Calculated properties

bare Pd(111), O atom (in ClMoO2; bonded to Mo) of the adsorbed product of the step MoO2Cl2 → MoO2Cl* + Cl*, coverage 0.95 per nm² by r²SCAN ΔSCF on r²SCAN+rVV10 geometries (remark: its lab check passed, but had no case like this; the product may have lower forms) -> O 1s XPS peak position on a Fermi-referenced binding-energy scale calibrated with one measured line 529.51 eV
single gas-phase pair of neutral C and Bi atoms, for the lowest state found, signed by the polarity of the bismuth end by scalar-relativistic r²SCAN -> dipole moment at a separation of 0.2 Å 1.05 D, dipole moment at a separation of 0.25 Å 1.38 D, dipole moment at a separation of 0.3 Å 1.34 D, dipole moment at a separation of 0.35 Å 2.41 D, dipole moment at a separation of 0.4 Å 3.25 D, dipole moment at a separation of 0.45 Å 3.42 D
m-ZrO2, Ti incorporated on the Zr sublattice (Ti_Zr), charge 0, atom: O with 1 Ti at 1.88 Å and 2 Zr at 2.14 to 2.21 Å, 1.9 Å from the defect by HSE06 ΔSCF on r²SCAN geometries (remark: such values missed their lab check) -> oxygen 1s core-electron binding energy minus its value at the same site in the defect-free lattice 0.16 eV, O 1s core-level binding energy shift relative to the average over O sites in the perfect crystal -0.09 eV
reaction H2* → 2 H* on N-terminated ε-TaN(10-11) by rev-vdW-DF2 (remark: this method missed its lab check; it probably has a faster way to split; no saddle, as the path falls straight to the products; a reactant or product has no intact minimum) -> Ea,app along the proposed path (gas-phase reactant as reference) -0.58 eV
GaN (P63mc, No. 186), Si_N at the (0001) extrinsic stacking fault, charge state -1 by PBEsol on r²SCAN geometries (remark: not checked against measurements) -> dopant segregation energy at the site closest to the fault plane, taken from the side of the polar fault with the lower dopant energy, negative values meaning segregation is favored -0.004 eV, minimum segregation energy over sites near the planar fault, for the side of the polar fault on which the defect has the lower energy, negative if bound to the fault -0.041 eV
Si (Fd-3m), cleavage through a sheet of interstitial He in the (111) plane, 1.95 He per nm² or 1 per 4 primitive cells of the plane, neutral cell, cut between atomic planes 2.36 Å apart by DFT-r2SCAN (remark: on a k-mesh that may miss the band edges) -> calculated Eg with the two halves rigidly pulled apart by 2.2 Å 0.46 eV
the reaction CH3C(CH3)NC* → CH3C(CH2)NC* + H* on Ni/Si-terminated NiSi(111) precovered with 13.0 Si per nm², 1.16 nm² cell by harmonic transition-state theory on rev-vdW-DF2 (remark: this method missed its lab check on clean surfaces' barriers) -> log10(kf/s⁻¹) at 200 °C 4.6, log10(kf/s⁻¹) at 300 °C 5.9, log10(kf/s⁻¹) at 400 °C 6.8
the gas-phase dissociative electron attachment e⁻ + SiMe3(NH2) → SiMe3 + NH2⁻ by ωB97M-V//ωB97X-D3(BJ) (remark: not checked against measurements) -> thermochemical reaction threshold ΔE(0 K) 4.05 eV
gaseous Nb(NtBu)(OiPr)3 by PBE0-D3(BJ) -> dipole moment 1.57 D, HOMO level -6.95 eV, calculated HOMO-LUMO energy gap 6.71 eV, E_ZPVE 1106.8 kJ/mol, S°_298 686 J/(mol K), strongest IR band position (harmonic) 1169 1/cm
amorphous Si3N4 with 4.3×10¹⁴ cm⁻² NH2 and 4.3×10¹⁴ cm⁻² NH, reaction Ru(dmbd)(CO)3 → Ru(dmbd)(CO)2* + CO (Ru(dmbd)(CO)3 = tricarbonyl(2,3-dimethylbutadiene)ruthenium) at a full inhibitor layer of butanal (bound by butanal → C4H8O*; 0.9 per nm²), cell footprint 1.16 nm², gas pressure set to 10 Pa by transition-state theory on rev-vdW-DF2//r²SCAN+rVV10 (remark: not checked against measurements; from a constrained structure, not a true saddle; its edge-sharing tetrahedra may be unusually reactive; one patch of a glass that a learned potential made; the constraint may raise the top; the slab has a lower form; the true top may be higher; with estimated vibrations) -> kB T² d ln k/dT for the reaction from the adsorbed state at 250 °C 1.97 eV, log10[k(250 °C)/s⁻¹] for the adsorbed precursor state reacting -4.8, decadic logarithm of the reaction probability per incident molecule at 250 °C -17.8
InGaZnO4 (P2/m, No. 10), O–Hf complex (O_i–Hf_In), Ga and Zn ordered in rows, charge 0, spin 1/2, on the In site with 6 O at a mean 2.19 Å, about Cs symmetry, nucleus: Hf with 7 O at 2.08 to 2.19 Å, part of the defect, 2.08 Å from the atom with the most spin by PBEsol on HSE06 geometries (remark: this charge is never the stable one) -> net unpaired spin inside the atomic Voronoi polyhedron -0.014 electrons
CsCl-type ScCu, r2SCAN-optimized geometry by DFT-HSE06 -> ρ₀λ product (constant mean free path approximation) 9.00 ×10⁻¹⁶ Ω m²
pristine (100) surface of TiN, reaction Ru(tmm)(CO)3 → Ru(tmm)(CO)2* + CO* (Ru(tmm)(CO)3 = tricarbonyl(trimethylenemethane)ruthenium) at a full inhibitor layer of ethanol (bound by EtOH → C2H5O* + ½ H2; 6.7 per nm²), less one molecule per cell,, cell footprint 1.78 nm², gas pressure set to 10 Pa by transition-state theory on r²SCAN+rVV10 (remark: not checked against measurements; the product can fall back, so it assumes a further step that takes 1 s; with estimated vibrations) -> base-10 logarithm of the per-site net rate in s⁻¹ at 150 °C, assuming no competing reactions -23.0, base-10 logarithm of the per-site net rate in s⁻¹ at 250 °C, assuming no competing reactions -21.2, base-10 logarithm of the per-site net rate in s⁻¹ at 350 °C, assuming no competing reactions -20.0
surface reaction AlHCl2_ads → AlHCl_ads + Cl_ads on CoAl(110), Al/Co termination by RPBE//rev-vdW-DF2 -> energy barrier for the surface reaction from the adsorbed initial state 0.19 eV, TS energy vs. gas-phase reactant -1.80 eV
clean (111) surface of rhodium, surface Rh atom (bonded to H and 9 Rh; level with the adsorbate-free surface's top heavy atom; one of 2 alike) beside reacted AlHMe2 (split into C2H6Al (on Rh) and H (on Rh)), adsorbed at an areal density of 1.01/nm² by r²SCAN on r²SCAN+rVV10 geometries (remark: other products may be lower) -> ground-state Bader charge of Rh -0.01 e, Bader charge on Rh in the core-hole state, including the charge of the hole -0.12 e
bare molybdenum(110), reaction [C2H5O]* + MoO2Cl2 → Cl* + [C2H5O]MoO2Cl* at a full inhibitor layer of ethanol (bound by EtOH → C2H5O* + ½ H2; 5.9 per nm²), lateral cell area: 1.54 nm² by optB88-vdW//r²SCAN+rVV10 (remark: not checked against measurements; from a constrained structure, not a true saddle; the top may be a constrained point on the way into the layer) -> apparent barrier (transition state vs. separated reactants) -0.67 eV
gas-phase dissociative ionization e⁻ + Se(NMe2)(OH) → Se(OH) + NMe2⁺ + 2 e⁻ by CCSD(T)//ωB97X-D3(BJ) (remark: not checked against measurements; a ground state's spin is unsure; the ion is taken intact, though it has a lower isomer) -> thermochemical reaction threshold ΔE(0 K) 11.26 eV
isolated Ru adatom on a monolayer of Pt grown pseudomorphically on Ru(0001) by transition-state theory on RPBE with r²SCAN+rVV10's prefactor (remark: not checked against measurements; the added element's arrangement is assumed) -> rate constant k_hop(25 °C) per path, easiest direction 1e+10 s⁻¹, rate constant k_hop(100 °C) per path, easiest direction 2.9e+10 s⁻¹
amorphous HfO2 with 6.7 OH per 100 Å² of surface, reaction C3H9Si* + H2O → C3H10OSi + H* at a full inhibitor layer of (dimethylamino)trimethylsilane (bound by SiMe3(NMe2) + H* → SiC3H9* + C2H7N; 2.5 per nm²), lateral cell area: 1.19 nm² by r²SCAN+rVV10 (remark: one patch of a glass that a learned potential made) -> length of the new H-O bond in the product (shorter of two) 0.96 Å, length of the new H-O bond in the product (longer of two) 0.96 Å
the aqueous cleavage of the Si-N bond of Si(NH2)2F-NHSiH3 (a cluster model of silicon nitride) by HF2⁻, 1 further explicit water, etchant at 1 mol/L, associative path by PBE0-D3(BJ)/SMD//B3LYP-D4 (remark: this method missed its lab check; with so few waters the separated reactants lie too high, so the etchant seems too reactive) -> ΔG_IM4 relative to the sum of the isolated reactants (adduct, T = 25 °C) 33.2 kJ/mol, G(TS5) − G(separated reactants) for H transfer at 25 °C 37.5 kJ/mol, ΔG(INT5, adduct) at 25 °C relative to separated reactants 37.3 kJ/mol, ΔG of the product complex vs. separated reactants (25 °C) -29.7 kJ/mol
gas-phase oxidative addition CoCp(CO) + HI → CoHCpI(CO) by ωB97X-D3(BJ) -> Hirshfeld partial charge on the Co atom of the first reactant 0.15 e, d(I–H) of the reacting bond in the second reactant 1.61 Å, I-H Mayer BO (reacting bond, reactant 2) 0.99, I Hirshfeld charge (reactant 2) -0.06 e
RuAl (Pm-3m, No. 221), Pd incorporated on the Al sublattice (Pd_Al) by RPBE + defect scattering theory (remark: not checked against measurements) -> dρ_0/dc (c → 0) 7.43 μΩ cm per at.%
AlN(10-10) with Al-NH2 and N-H surface groups, one on each top Al and N atom, reaction N-AlMe2* + NH3 + NH3 → N-AlMe(NH2)* + CH4 + NH3 (co-reactant's ligand exchange; following N-H* + AlMe3 → N-AlMe2* + CH4; the grafted Al is bonded to one N and one NH2 of the surface), 0.93 nm² slab cell by rev-vdW-DF2//r²SCAN+rVV10 (remark: r2SCAN+rVV10 missed its lab check on barriers; a higher saddle may lie on the way) -> activation barrier relative to the adsorbed state 1.90 eV, apparent activation energy (TS relative to the separated reactants) 1.19 eV, activation energy of the reverse reaction starting from the adsorbed products 2.48 eV
gaseous ZnH(iPr), name: hydrido(isopropyl)zinc by ωB97M-V without VV10//ωB97X-D3(BJ) (remark: not checked against measurements) -> orientationally averaged static electronic polarizability 9.80 Å3